DFT results

| compound | symmetry | functional | heat of formation [eV atom⁻¹] |
|---|---|---|---|
| Cs2SiSe3 | #12 | r2SCAN+rVV10 | -1.2 |
| Ni5SbTe2 | #139 | r2SCAN+rVV10 | -0.2 |